Simulation summary

rMS-RPBEl gives a neutral missing Sr atom in ordered Ba$_{0.5}$Sr$_{0.5}$Mg$_2$ in F-43m, cubic (24-atom cell, μ$_i$ = μ$_i$(pure element)) (remark: doubtful: it includes the strain energy of another functional's geometry) a formation energy of 1.5 eV. PET-OMAD-S (machine-learned potential) gives a neutral Se vacancy in Hf5Se4 in I4/m (27-atom cell, Hf-rich) a formation energy of 1.6 eV. HSE06 hybrid DFT gives a neutral missing Ge atom (4-fold site) in La$_2$HfRh$_4$Ge$_3$ in P-4m2, tetragonal (30-atom cell, μ$_i$ = μ$_i$(pure element)) (remark: doubtful: it includes the strain energy of another functional's geometry) a formation energy of 3.0 eV. HSE06 hybrid DFT gives a neutral missing S atom (next to 1 Cu, 2 Sc and 1 Sn) in ScCuSnS$_3$ in Cmc2$_1$, orthorhombic (36-atom cell, μ$_i$ = μ$_i$(pure element)) (remark: doubtful: it includes the strain energy of another functional's geometry) a formation energy of 3.0 eV. PET-OMAD-S (machine-learned potential) predicts that a neutral Zn-on-Mg antisite (next to 8 Mg and 4 Zn) in Mg5ZnIn2 in C2/m (32-atom cell, from the pure elements) has a formation energy of -0.1 eV. r2SCAN+D3(BJ) predicts that a neutral Mo antisite on the vanadium site (next to 2 S and 4 Se) in MoVS$_3$Se in Pmm2, orthorhombic (24-atom cell, μ$_i$ = μ$_i$(pure element)) has a formation energy of 0.0 eV. HSE06 hybrid DFT gives a neutral Co antisite on the Ge site in Zr$_3$Co$_4$Ge$_2$Si$_2$ in Immm, orthorhombic (33-atom cell, μ$_i$ = μ$_i$(pure element)) (remark: doubtful: it includes the strain energy of another functional's geometry) a formation energy of 3.0 eV. r2SCAN meta-GGA predicts that a neutral Sn vacancy in TiAu2Sn in P4/mmm (32-atom cell, from the pure elements) has a formation energy of 1.7 eV.